{"compound": "Cu3Pt2", "space_group": "No. 6", "system": "neutral missing Pt atom (site 1 of 4), 30-site supercell, μ_Cu at the Cu-rich limit", "method": "GGA-PBEsol", "formation enthalpy [eV]": 1.40}
{"compound": "In2LaMg6", "space_group": "No. 123", "system": "neutral missing La atom, pure-element reservoirs, 36-atom supercell", "method": "GGA-PBEsol", "formation enthalpy [eV]": 3.25}
{"compound": "BGa2P3", "space_group": "No. 156", "system": "neutral missing B atom (site 2 of 2), pure-element reservoirs, 48-atom supercell", "method": "r2SCAN meta-GGA", "remark": "doubtful", "formation enthalpy [eV]": 2.08}
{"compound": "Cu2MgO8P2", "space_group": "No. 1", "system": "neutral P self-interstitial, pure-element reservoirs, 26-atom supercell", "method": "AM05", "remark": "doubtful: it includes the strain energy of another functional's geometry", "formation enthalpy [eV]": 1.37}
{"compound": "AlF6Fe", "space_group": "No. 163", "system": "neutral Al antisite on the Fe site, pure-element reservoirs, 48-atom supercell", "method": "HSE06 hybrid DFT", "formation enthalpy [eV]": -3.94}
{"compound": "YAgS2", "space_group": "Pnma", "system": "neutral Ag vacancy, 32-atom cell, from the pure elements", "method": "PET-OMAD-S (machine-learned potential)", "formation enthalpy [eV]": 0.31}
{"compound": "AtLaO", "system": "neutral missing O atom in a sheet, pure-element reservoirs, 24-atom supercell", "method": "r2SCAN meta-GGA", "formation enthalpy [eV]": 6.96}
{"compound": "Ca2IrRh3", "space_group": "R-3m", "system": "neutral Rh-on-Ir antisite, 24-atom cell, from the pure elements", "method": "SevenNet-l3i5 (machine-learned potential)", "formation enthalpy [eV]": 0.16}
{"compound": "Ti2V5W5", "space_group": "No. 156", "system": "neutral missing Ti atom (14-fold site), pure-element reservoirs, 36-atom supercell", "method": "r2SCAN-L", "remark": "doubtful: it includes the strain energy of another functional's geometry", "formation enthalpy [eV]": 3.05}
{"compound": "BiMgO6Rh2", "space_group": "No. 146", "system": "neutral missing Rh atom (site 1 of 2), pure-element reservoirs, 40-atom supercell", "method": "GGA-PBEsol", "formation enthalpy [eV]": 1.83}
{"compound": "Co2Ni3Pd3", "space_group": "No. 8", "system": "neutral missing Pd atom (next to 2 Co, 6 Ni and 4 Pd), pure-element reservoirs, 24-atom supercell", "method": "SOGGA", "remark": "doubtful: it includes the strain energy of another functional's geometry", "formation enthalpy [eV]": 2.14}
{"compound": "ordered Cd0.375Hg0.5Zn0.125S", "space_group": "No. 6", "system": "neutral missing S atom (site 3 of 8), pure-element reservoirs, 32-atom supercell", "method": "GGA-PBEsol", "formation enthalpy [eV]": 1.60}
{"compound": "As2In6P3Sb", "space_group": "No. 1", "system": "neutral missing In atom (site 6 of 6), pure-element reservoirs, 36-atom supercell", "method": "r2SCAN meta-GGA", "formation enthalpy [eV]": 3.04}
{"compound": "Ag3I4Li", "space_group": "No. 121", "system": "neutral missing Ag atom (site 1 of 2), pure-element reservoirs, 32-atom supercell", "method": "GGA-PBEsol", "formation enthalpy [eV]": 0.69}
{"compound": "Ba4Bi2O", "space_group": "No. 11", "system": "neutral Cu interstitial, pure-element reservoirs, 28-atom supercell", "method": "r2SCAN meta-GGA", "remark": "doubtful", "formation enthalpy [eV]": 1.43}
{"compound": "Ni2O6PbPt", "space_group": "No. 146", "system": "neutral missing Ni atom (site 2 of 2), pure-element reservoirs, 40-atom supercell", "method": "HSE06 hybrid DFT", "remark": "doubtful: it includes the strain energy of another functional's geometry", "formation enthalpy [eV]": 4.82}
{"compound": "CuIn2Pd9", "space_group": "No. 123", "system": "neutral Cu antisite on the In site, pure-element reservoirs, 24-atom supercell", "method": "optB88-vdW", "remark": "doubtful: it includes the strain energy of another functional's geometry", "formation enthalpy [eV]": 1.14}
{"compound": "SnHfGe2O7", "space_group": "C2", "system": "neutral Ge vacancy, 33-atom cell, from the pure elements", "method": "SevenNet-l3i5 (machine-learned potential)", "formation enthalpy [eV]": 3.28}
{"compound": "Bi2InPd7Te2", "space_group": "No. 139", "system": "neutral missing Pd atom (10-fold site), pure-element reservoirs, 24-atom supercell", "method": "r2SCAN meta-GGA", "formation enthalpy [eV]": 1.08}
{"compound": "Li3Tl", "space_group": "Fm-3m", "system": "neutral Li vacancy (next to 4 Li and 4 Tl), 32-atom cell, Li-rich", "method": "HSE06 hybrid DFT", "remark": "doubtful: it includes the strain energy of another functional's geometry", "formation enthalpy [eV]": 1.00}
{"compound": "Ca2HfPt4Ga3", "space_group": "P-4m2", "system": "neutral Pt vacancy (site 2 of 3), 30-atom cell, from the pure elements", "method": "PET-OMat-S (machine-learned potential)", "formation enthalpy [eV]": 1.78}
{"compound": "Cd2HgMg3S6", "space_group": "No. 8", "system": "neutral missing S atom (site 3 of 6), pure-element reservoirs, 36-atom supercell", "method": "r2SCAN+rVV10", "formation enthalpy [eV]": 4.10}
{"compound": "HfCoAl2", "space_group": "P4/mmm", "system": "neutral B interstitial, 32-atom cell, from the pure elements", "method": "HSE06 hybrid DFT", "remark": "doubtful: it includes the strain energy of another functional's geometry", "formation enthalpy [eV]": 0.58}
{"compound": "Hf2Mg3N6Ta", "space_group": "No. 12", "system": "neutral missing Mg atom (site 2 of 2), pure-element reservoirs, 36-atom supercell", "method": "PET-OMAD-S (machine-learned potential)", "formation enthalpy [eV]": 2.13}